Calculated properties

Formula & Symmetry & Method & Shear elastic modulus [GPa] & Modulus of elasticity [GPa] \\
\hline
CdSb₂O₆ & P-31m, #162 & DFT (r2SCAN) & 54 & 143 \\
Ruddlesden-Popper Ba₂SnO₄ & I4/mmm, #139 & DFT (r2SCAN) & 56 & 143 \\
Sr₃LaAl₈ & Pmm2, #25 & DFT (r2SCAN) & 36 & 87 \\
Hf₃TiTa₄Si₉P₃S₄ & P4mm, #99 & DFT (r2SCAN) & 96 & 239 \\